First-principles data

HSE06 hybrid DFT run on Fr2NaAlCl6 (Fm-3m), (110) surface, 14.6 Å film finished: calculated direct band gap = 4.998 eV
r2SCAN+D3(BJ) run on Ca3Ag4Al7 (P-1) finished: density of states within about 0.4 eV of the Fermi energy = 0.352 states/eV per atom
HSE06 hybrid DFT run on langasite-type La₃Ga₅SnO₁₄ finished: ΔHf = -2.55 eV per atom
r2SCAN meta-GGA run on UPS (P4/nmm, No. 129), neutral P on the S site (P_S), 24-atom cell, from the pure elements (remark: doubtful: it includes the strain energy of another functional's geometry) finished: E_f = 1.49 eV
DFT (PBEsol) run on Ca₄PtAu, slab model of the (101) surface, about 12 Å thick ({111} on the underlying cubic axes), with Mg for the outermost Ca finished: density of states within about 0.2 eV of the Fermi energy = 0.376 states/eV per atom
HSE06 hybrid DFT run on CaLa₂Te₃, slab model of the (101̄0) surface, about 12 Å thick ({211} on the underlying cubic axes) finished: density of states within about 0.2 eV of the Fermi energy = 0.588 states/eV per atom
PBEsol+D3(BJ) run on KAsSe₂ (Cc, No. 9), I on the Se site (I_Se) (site 2 of 4), 1 in 16 (remark: doubtful: it includes the strain energy of another functional's geometry) finished: energy of substitution = -0.13 eV
r2SCAN+D3(BJ) run on Hf₅Zr₂C₃N₄ (Cm, No. 8), Bi on the Zr site (Bi_Zr) (next to 3 C and 3 N), 1 in 6 (remark: doubtful: it includes the strain energy of another functional's geometry) finished: energy of substitution = 7.25 eV
r2SCAN meta-GGA run on NiPS (P2₁/c, No. 14) finished: a-axis length = 5.698 Å, lattice parameter b = 5.512 Å, unit-cell parameter c = 5.694 Å, mass density = 4.654 g/cc, average nearest-neighbor distance ⟨dNN⟩ = 2.184 Å, conventional-cell β = 103.8 °
PET-MAD-S 1.6+D3(BJ) (machine-learned potential) run on RhClI2 (C2/m) finished: incompressibility = 23 GPa
MACE-MPA-0 (machine-learned potential) run on Ta5Mo3 (P4/mmm), (110) surface, 11.4 Å film finished: surface energy per unit area = 2.64 J/m^2
DFT (PBEsol) run on Ru₃Rh (100) (Imm2, No. 44), 6.7 Å film finished: calculated energy band gap = 0.00 eV
HSE06 hybrid DFT run on Nb5Ru6Pt (Immm), (001) surface, 19.0 Å film finished: work function φ = 4.58 eV
DFT (PBEsol) run on ZrNiSi (P4/nmm, No. 129) finished: density of states within about 0.2 eV of the Fermi energy = 0.588 states/eV per atom, polycrystalline shear modulus in the Voigt-Reuss-Hill approximation = 95.70 GPa, polycrystalline Young's modulus (Hill) = 241.6 GPa, second-order elastic constant C11 = 271.2 GPa, second-order elastic constant C12 = 100.7 GPa, second-order elastic constant C13 = 119.0 GPa
DFT (PBEsol) run on Fe₃O₄ (I4₁/amd, No. 141), Os on the Fe site (Os_Fe) (6-fold site), 1 in 12 (remark: doubtful) finished: density of states within about 0.4 eV of the Fermi energy = 0.868 states/eV per atom, spin polarisation in the vicinity of the Fermi level = -47.68 %, net μ_spin per cell = 45.9 μB, largest local magnetic moment (spin contribution) = 3.711 μB
DFT (PBEsol) run on La2Pd4AuSb3 (P-4m2), neutral Sb vacancy (4-fold site), 30-atom cell finished: density of states within about 0.4 eV of the Fermi energy = 0.559 states/eV per atom